compound; system; functional; remark; result
bare, unpassivated (110) GaAs; "surface As atom (bonded to 3 Ga, and to Zr of the adsorbate; 0.2 Å below the adsorbate-free surface's top heavy atom; one of 2 alike) beside intact adsorbed ZrCl4, θ = 0.74 nm⁻²"; HSE06 ΔSCF on r²SCAN+rVV10 geometries; its lab check passed, but had no case like this; As 3d5/2 binding energy shift relative to the substrate peak -0.09 eV
hydroxylated monoclinic ZrO2(-111), with 4.5 bridging OH per nm²; As atom (bonded to 3 H, and to Zr of the surface) of intact adsorbed AsH3, coverage 0.75 per nm²; PBEsol ΔSCF on r²SCAN+rVV10 geometries; not checked against measurements; As 3d5/2 XPS peak shift in binding energy, referenced to As with 3 bonded H neighbours in AsH₃ vapour -1.02 eV
amorphous HfO2 with 6.7 F per nm²; As atom (bonded to 3 H, and to Hf of the surface) of intact adsorbed AsH3, coverage 0.84 per nm²; HSE06 ΔSCF on r²SCAN+rVV10 geometries; "not checked against measurements; one small patch, and a learned potential made the glass; the surface is metastable, as it has a lower form; a bond of the surface opens"; As 3d5/2 XPS peak shift in binding energy, referenced to As with 3 bonded H neighbours in AsH₃ vapour 0.16 eV
bare, unpassivated (110) In₀.₅Ga₀.₅As; "surface As atom (bonded to H, 2 Ga and In; 0.6 Å below the adsorbate-free surface's top heavy atom) beside reacted HBr (split into Br (on In) and H (on As)), θ = 0.69 nm⁻²"; HSE06 ΔSCF on r²SCAN+rVV10 geometries; "its lab check passed, but had no case like this; the alloy is an ordered stand-in; other products may be lower"; As 3d5/2 binding energy shift relative to the substrate peak 0.74 eV